Computed values

crystal & space group & system & theory & cell parameter a [Å] & c-axis length [Å] & mass per unit volume [g/cm3] & mean nearest-neighbour (NN) spacing [Å] & smallest first-neighbour distance of germanium [Å] & maximum first-shell bond length around germanium [Å] \\
\hline
HgGeS & P3m1 & +1.2% biaxial strain in the (0001) plane & r²SCAN+rVV10 & 3.479 & 7.236 & 6.682 & 2.770 & 2.415 & 2.415 \\